Computed values

With PBEsol ΔSCF on r2SCAN+rVV10 geometries, we obtain for a C atom (bonded to 3 H and N; one of 2 alike) of intact adsorbed HNMe2 on Ru(0001) surface with a 1/4 ML p(2×2) oxygen adlayer in hcp hollow sites (coverage = 0.99/nm2) (remark: not checked against measurements) a core-level C 1s binding-energy shift (relative to C bonded to 3 H and N in gaseous HNMe2, after adding the adsorbate-free surface's work function) of -0.75 eV. With PBEsol ΔSCF on HSE06 geometries, we obtain for a Si atom (bonded to 4 O at 1.58 to 1.64 Å; 5.3 Å into the amorphous SiO2 from the interface) in a stack of amorphous SiO$_{2}$ with an amorphous ZrO$_{2}$ overlayer (remark: atoms' shifts narrowly missed their lab check; one small model of the interface; the frozen core made Si's shifts 12% too large in test molecules) a Si 2p BE shift (reference: mean peak position inside the amorphous SiO$_{2}$ film) of 0.00 eV, an initial-state ΔBE(Si 2p) vs. mean line in the a-SiO$_{2}$ interior of 0.00 eV and a core-hole screening contribution to the Si 2p shift with respect to the average line in the interior of the amorphous SiO$_{2}$ of 0.00 eV.